{"formula": "hydroxyl-covered (0001) face of alpha-Al2O3 with 15.3 bridged OH groups/nm²", "case": "band of the Mo-O stretch of O bonded to Al and Mo (one mode per cell) at the reacting site after the step O-MoF5* + H2O → O-MoF4(OH)* + HF (earlier: MoF6 binds at O-H and loses F as HF), A_cell = 1.4 nm²", "xc": "rev-vdW-DF2", "remark": "the product may have lower forms", "mean bond distance of the stretching bonds [Å]": 1.763}
{"formula": "isolated Ru adatom on monolayer WS2 under 1.5% biaxial tensile strain", "xc": "transition-state theory on PBEsol with r²SCAN+rVV10's prefactor", "remark": "the same calculation in r2SCAN+rVV10 missed its lab check on barriers", "jump rate per path along the easiest diffusion direction at 25 °C [s⁻¹]": 4.7e-09, "jump rate per path along the easiest diffusion direction at 100 °C [s⁻¹]": 0.00011, "jump rate per path along the easiest diffusion direction at 250 °C [s⁻¹]": 11, "jump rate per path along the easiest diffusion direction at 400 °C [s⁻¹]": 6100}
{"formula": "gas-phase formation of SiCl3CH3 and GaH(CH3)2 from SiHCl3 and Ga(CH3)3 via ligand exchange", "xc": "transition-state theory with Eckart tunneling on ωB97M-V//ωB97X-D3(BJ)", "remark": "not checked against measurements", "log10(k_∞/cm³ molecule⁻¹ s⁻¹) at 100 °C": -29.3, "log10(k_∞/cm³ molecule⁻¹ s⁻¹) at 200 °C": -26.4, "log10(k_∞/cm³ molecule⁻¹ s⁻¹) at 300 °C": -24.4, "log10(k_∞/cm³ molecule⁻¹ s⁻¹) at 400 °C": -23.0}
{"formula": "amorphous ternary oxide containing indium and zinc in a mole ratio of 5 to 1", "case": "Zn atom (bonded to 4 O at 1.84 to 2.05 Å), defect-free, melt-quenched sample 4", "xc": "r²SCAN with semicore states", "remark": "such values missed their lab check; a learned potential made the glass", "C_Q (e²qQ/h) of ⁶⁷Zn [MHz]": -25.9}
{"formula": "clean m-HfO2(001)", "case": "surface Hf atom (bonded to 6 O, and to O of the adsorbate; 1.1 Å below the adsorbate-free surface's top heavy atom) beside intact adsorbed Si(OEt)4, at a coverage of 0.95/nm²", "xc": "HSE06 ΔSCF on r²SCAN+rVV10 geometries", "remark": "its lab check passed, but had no case like this; the surface is metastable, as it has a lower form; partly dissociated, with a bond stretched by over 18%; its calibration, in a metal, may not carry over; at best metastable, as a reacted form is lower; less sure for a transition metal in a compound", "Hf 4f7/2 binding energy (referenced to the vacuum level of the adsorbate-free surface, calibrated to one measured line) [eV]": 22.46}
{"formula": "nitrogen on the oxygen site near the interface of a-HfO2 on a-InGa3Zn2O8", "case": "d = 1.5 Å from interface 1 into a-InGa3Zn2O8, first shell 2 Ga / 1 Hf", "xc": "HSE06 hybrid DFT", "remark": "one site in one model; a metastable level; the glass itself may hold the carrier; includes a wider rearrangement of the stack; not converged with the cell's size; an unsure charge correction; this method missed its lab check; includes rebonding", "mass-weighted structural difference between the equilibrium geometries in charge states +2 and +1 [amu^½ Å]": 49.4}
{"formula": "wurtzite ZnO(0001) with a bridging hydroxyl coverage of 5.6 OH/nm²", "case": "reaction O-Sn(iPr)(NMe2)2* + H2O → O-Sn(iPr)(NMe2)(OH)* + HNMe2 (co-reactant's ligand exchange; following O-H* + Sn(iPr)(NMe2)3 → O-Sn(iPr)(NMe2)2* + HNMe2; the grafted Sn is bonded to one O and one OH of the surface), lateral cell area of 1.08 nm²", "xc": "RPBE//r²SCAN+rVV10", "remark": "r2SCAN+rVV10 missed its lab check on barriers; a higher saddle may lie on the way; a lower path may exist; the barrier may be largely the molecule's release from another site; the polar slab has an unscreened field", "activation barrier from the adsorbed state [eV]": 0.66, "E_TS relative to separated reactants [eV]": 0.12, "E_a,rev (from adsorbed products) [eV]": 0.93}
{"formula": "Hf", "sg": "P63/mmc", "case": "Be on Hf's site", "xc": "PBEsol on r²SCAN geometries", "remark": "not checked against measurements", "E_sol(Be) vs. bulk Be [eV]": 0.85}
{"formula": "bixbyite In2O3", "case": "In-site Si next to In-site Mo, charge +2, spin 1, on the In site with 6 O at a mean 2.19 Å and the In site with 6 O at a mean 2.19 Å, about C1 symmetry, nucleus: In with 6 O at 2.15 to 2.37 Å, 3.3 Å from the atom with the most spin", "xc": "HSE06 hybrid DFT", "remark": "the isotropic part lacks core polarization", "isotropic hyperfine coupling constant a_iso for ¹¹⁵In [MHz]": 156, "anisotropic ¹¹⁵In hyperfine interaction constant b (A∥ = a + 2b) [MHz]": 1.73}
{"formula": "amorphous InGaZnO_x (In/Ga/Zn molar ratio 10/1/1)", "case": "O atom (bonded to 4 In at 2.09 to 2.30 Å) (the higher in coupling of 2 such), defect-free, melt-quenched sample 6", "xc": "r²SCAN with semicore states", "remark": "such values missed their lab check; a learned potential made the glass", "¹⁷O quadrupole coupling constant (C_Q) [MHz]": 2.88}
{"formula": "2H-WSe2", "case": "Se-site N next to Se-site Cl, 2H polytype, at the measured lattice, charge 0, C3v symmetry, atom: the defect's Cl, with 3 W and 1 N as neighbours", "xc": "r2SCAN meta-GGA", "highest single-atom vibrational wavenumber with all other atoms frozen [cm-1]": 277, "single-atom vibrational frequency along the axis of intermediate stiffness with all other atoms frozen [cm-1]": 212, "lowest principal Einstein frequency of the atom with the rest of the lattice held fixed [cm-1]": 212}
{"formula": "AlAs", "sg": "F-43m", "case": "Zn interstitial at the Al-core 30° Shockley partial dislocation, Burgers vector 1/6⟨112⟩, line along ⟨110⟩, glide plane (111), core structure: glide set, with its core atoms paired along the line, one defect per 16.1 Å of line", "xc": "r2SCAN meta-GGA", "remark": "not checked against measurements; includes the potential of a charged line, which depends on the cell", "Fermi level above the bulk VBM at which the defect at the core changes between charge states +2 and +1 [eV]": 1.07, "Fermi level above the bulk VBM at which the defect at the core changes between charge states +1 and 0 [eV]": 1.23}
{"formula": "gallium-doped ZrO2, antipolar orthorhombic phase (Pbca), 12.5% of cation sites doped, 3.12% of oxygen sites vacant as compensation", "case": "-2% biaxial strain relative to the polar phase's (001) plane, lowest-energy orientation for this phase, one Zr28Ga4O62 SQS cell", "xc": "DFT (PBEsol)", "remark": "not checked against measurements", "smallest of the three pseudocubic lattice parameters [Å]": 4.936, "intermediate pseudocubic lattice constant [Å]": 5.144, "maximum pseudocubic lattice parameter [Å]": 5.203}
{"formula": "bare AlSb(110)", "case": "reaction PH2C(CH3)3(g) → PHC(CH3)3* + H* (dissociative adsorption; PHC(CH3)3 goes to the Al atom and H to the Sb atom) at two bonded surface atoms (bare Al and bare Sb), lateral cell area of 1.61 nm²", "xc": "r²SCAN+rVV10", "zero-point energy correction to the activation energy from the adsorbed state [eV]": -0.13, "zero-point vibrational contribution to the energy of the activated complex, relative to the separated reactants [eV]": -0.10, "change in the pre-reaction adsorption energy on including ZPE [eV]": 0.03, "zero-point energy correction to the reaction energy from the separated reactants to the product [eV]": -0.05}
{"formula": "Pd2Si", "sg": "P-62m", "case": "Sb diffusion via vacancies, substitutional on the Pd site, paired with V_Pd", "xc": "PBEsol on r²SCAN geometries", "remark": "the same calculation in r2SCAN missed its lab check; the whole cell distorts, so it may depend on the cell's size; an upper bound", "activation energy for diffusion with a frozen-in vacancy concentration [eV]": 0.92}
{"formula": "Mn substituting for Ni at the coincidence interface of NiAl(110) with Ru(0001)", "case": "one solute atom per 0.93 nm², matched at 8:15 surface cells, rotated by 30°, Ru strained by -0.2% and -2.2%", "xc": "DFT (PBEsol)", "remark": "not checked against measurements; an idealized interface, with no sites tried inside the Ru", "min E_seg vs. substitutional solute in bulk NiAl (E_seg < 0: segregation favored) [eV]": -0.58}
{"formula": "single Si atom adsorbed on Re(0001)", "xc": "RPBE", "remark": "not checked against measurements", "E_ads (vs. isolated atom, negative = bound) [eV]": -4.788}
{"formula": "a-Si3N4 (NH2 areal density = 4.3 nm⁻², NH areal density = 4.3 nm⁻²)", "case": "etch step (*N)Si(OH)3 + H2O(g) → *NH + Si(OH)4(g) (H2O breaking the last Si-N back bond; once the site has reacted with 2 H2O), initial d(Si-O) = 1.62, 1.64, 1.64 Å and d(Si-N) = 1.75 Å at the reacting Si, 1.75 Å bond broken, cell area 1.16 nm²", "xc": "transition-state theory on rev-vdW-DF2//r²SCAN+rVV10", "remark": "r2SCAN+rVV10 missed its lab check on barriers; its edge-sharing tetrahedra may be unusually reactive; one patch of a glass that a learned potential made; one site of one small amorphous model; the surface is metastable, as it has a lower form", "base-10 logarithm of the first-order rate constant in s⁻¹ for reaction of the adsorbed reactant at 25 °C": -13.6, "base-10 logarithm of the first-order rate constant in s⁻¹ for reaction of the adsorbed reactant at 250 °C": -2.6, "base-10 logarithm of the first-order rate constant in s⁻¹ for reaction of the adsorbed reactant at 600 °C": 3.3}
{"formula": "Ga vacancy near the Al2O3/GaN(0001) interface", "case": "0.8 Å inside GaN from interface 1, Al2O3/GaN on the (0001) Ga face", "xc": "HISS", "remark": "one site in one model; a metastable level in HSE06; a broken-symmetry spin state; the same calculation in HSE06 missed its lab check", "defect transition level (0/-1) above E_V of GaN [eV]": 1.65}
{"formula": "pre-reactive complex for the oxidative addition reaction PtCl2(CO) + SiHCl3 → PtH(SiCl3)Cl2(CO) in the gas phase", "case": "singlet spin state", "xc": "r²SCAN-D4//ωB97X-D3(BJ)", "remark": "not checked against measurements", "298 K enthalpy referenced to the isolated reactants [kJ/mol]": -64.4}
{"formula": "O substituting for N near the Si3N4/Al0.25Ga0.75N interfaces on both polar faces", "case": "in Al0.25Ga0.75N, 4.1 Å from the metal-polar Al0.25Ga0.75N(0001)/Si3N4 interface (no. 1)", "xc": "HSE06 hybrid DFT", "remark": "one site in one model; one charge is only metastable; this method missed its lab check", "defect transition level (+1/0) above E_V of Al0.25Ga0.75N [eV]": 3.87, "defect transition level (+1/-1) above E_V of Al0.25Ga0.75N [eV]": 3.83, "defect transition level (0/-1) above E_V of Al0.25Ga0.75N [eV]": 3.78}
{"formula": "wet-etch step in which aqueous OH⁻ breaks the Si-Ge bond of the SiGe cluster model SiH2(GeH3)-GeH3", "case": "no further explicit waters, etchant at 1 mol/L, associative path", "xc": "PBE0-D3(BJ)/SMD//B3LYP-D4", "remark": "this method missed its lab check; with so few waters the separated reactants lie too high, so the etchant seems too reactive", "Gibbs free energy of the reactant complex relative to the separated reactants at 25 °C [kJ/mol]": 16.2, "first transition-state free energy referenced to the reactants at infinite separation (silicon–oxygen bond formation, 25 °C) [kJ/mol]": 31.4, "Gibbs free energy of the first intermediate (adduct) relative to the separated reactants at 25 °C [kJ/mol]": -16.6, "ΔG of TS2 vs. separated reactants (Si–Ge cleavage, 25 °C) [kJ/mol]": -12.1, "G_rel of intermediate 2 after bond scission and attachment of a new group to the center (25 °C, reference: separated reactants) [kJ/mol]": -44.0, "TS3 free energy referenced to the free reactants (H transfer, 25 °C) [kJ/mol]": -24.7}
{"formula": "amorphous ternary oxide containing gallium and zinc in a mole ratio of 1 to 1", "case": "Ga atom (bonded to 4 O; 3.64 Å from the defect) at an O vacancy (charge +2; the missing O was bonded to 2 Ga and 1 Zn; nearest metals Zn at 1.5 Å, Ga at 2.1 Å, Ga at 2.9 Å, Zn at 3.1 Å and Ga at 3.3 Å)", "xc": "r2SCAN meta-GGA", "remark": "not checked against measurements; a learned potential made the glass; includes a lasting rearrangement of the glass; without the cell's charged background, about 0.2 eV higher per unit of positive charge; with the core hole its sign may differ", "initial-state contribution to the Ga 1s binding energy shift from the average over Ga atoms in the defect-free film [eV]": 0.60, "Ga 1s binding energy shift without final-state effects, relative to the same atom in the absence of the defect [eV]": 0.38}
{"formula": "WN", "sg": "Pm-3m", "case": "Ge diffusing interstitially", "xc": "r2SCAN meta-GGA", "Bader charge on Ge at the saddle point [e]": 1.29, "μ(Ge) at the transition state [μB]": 0, "relaxation volume at the saddle point [Å³]": 17.3, "minimum Ge-N distance at the transition state [Å]": 2.00}